Computed values

* C<sub>30</sub>H<sub>24</sub>CoN<sub>8</sub>O<sub>10</sub> (space group P-1, No. 2): r²SCAN+rVV10 calculated V(∂E<sub>g</sub>^dir/∂V) 0.10 eV, incompressibility K 19.9 GPa
* CuPO3 (space group R-3): r2SCAN calculated V(∂E<sub>g</sub>^dir/∂V) 2.40 eV, incompressibility K 17.0 GPa
* Ca2GeSiN4 (space group I-4): r2SCAN calculated V(∂E<sub>g</sub>^dir/∂V) -5.27 eV, incompressibility K 124 GPa
* C<sub>26</sub>H<sub>22</sub>CuN<sub>4</sub>O<sub>10</sub> (space group P-1, No. 2): r²SCAN+rVV10 calculated V(∂E<sub>g</sub>^dir/∂V) 2.29 eV, incompressibility K 12.1 GPa